Computed values

MoTa₅ (Cmmm) was studied in EAM (force field), where its shear modulus (Hill average) equals 73.86 GPa, its Young's modulus (Hill average) equals 197.6 GPa, its Poisson's ratio (Hill average) equals 0.337, its longitudinal speed of sound in a polycrystal equals 4.366 km/s, its transverse speed of sound in a polycrystal equals 2.164 km/s and its elastic Debye temperature equals 278.2 K. Al₇Ni (I4/mmm) was studied in DFT-PBEsol, where its shear modulus (Hill average) equals 54.75 GPa, its Young's modulus (Hill average) equals 139.0 GPa, its elastic constant C11 equals 156.5 GPa, its elastic constant C12 equals 85.78 GPa, its elastic constant C13 equals 58.60 GPa and its elastic constant C33 equals 184.0 GPa.